DFT results

α-cristobalite SiO2 cut along the (101) plane and hydroxylated to 4.9 Q³ Si–OH groups per nm², etch step (*O)SnF3 + HF(g) + H2O(g) → *OH + H2O(g) + SnF4(g) (HF breaking the last Sn-O back bond, with H2O as the proton's relay; once the site has reacted with 2 HF; Sn in place of the reacting Si atom; the site also has a dative bond to *OH), 1.63 nm² cell by rev-vdW-DF2//r2SCAN+rVV10 (remark: r2SCAN+rVV10 missed its lab check on barriers; a barrierless path may exist; a better way to the gas may need less; a higher saddle may lie on the way; a lower adsorbed state, with the proton already passed, may exist; a proton is already shared or passed in the adsorbed state; other bonds change too; the saddle covers only a later part of the step) -> largest forward energy span between any two states of the reaction profile, including desorption 2.52 eV
Si(100)-(2×1), with one F on each dimer atom, etch step (*Si)GeF3 + F(g) → *Si• + GeF4(g) (F• breaking the last Ge-Si back bond, from the Ge side; once the site has reacted with 2 F2; Ge in place of the reacting Si atom), 1.18 nm² cell by r2SCAN+rVV10 (remark: this method missed its lab check on barriers; its electronic state is in doubt; no saddle was found; semilocal DFT tends to lower or remove radicals' barriers) -> effective activation energy Ea,eff (largest uphill climb from any state to a later one, desorption included) 0.60 eV